Calculated properties

Calculations on the (001) surface of RhCo2 (P4/nmm) (10.4 Å film) with HSE06 hybrid DFT yield a calculated energy gap of 0.00 eV.
Calculations on Mg2CuNiGe2 (Ibam) with MACE-MPA-0 (machine-learned potential) yield a K0 of 75 GPa.
With GGA-PBEsol, we obtain for Sr4Cu4ScAl3N4 (I4mm) a K0 of 78 GPa.
With HSE06 hybrid DFT, we obtain for a (11-20) slab of BaCaIrGa (R3m) (slab thickness = 8.6 Å) (remark: doubtful: it includes the strain energy of another functional's geometry) a surface energy γ of 0.59 J/m2.